Computed values

## GeSnSi₂O₈ (#143)
MACE-MPA-0+D3(BJ) (machine-learned potential) results
remark: doubtful: the cell and its end members may not have kept one structure
mixing enthalpy with respect to P3 GeSi₃O₈ and P3 GeSn₃O₈: 3.266 meV per atom